Computed values

Within B2GP-PLYP-D3(BJ)//ωB97X-D3(BJ), the gas-phase dissociative electron attachment e⁻ + NbMe2 → NbMe + CH3⁻ (remark: not checked against measurements) is found to have a 0 K thermochemical limit for the reaction of 2.86 eV.
Within B2GP-PLYP-D3(BJ)//ωB97X-D3(BJ), the gas-phase ion-pair formation e⁻ + GaF3(thf) → GaF2(thf)⁺ + F⁻ + e⁻ (thf: tetrahydrofuran) (remark: not checked against measurements) is found to have a 0 K thermochemical limit for the reaction of 8.97 eV.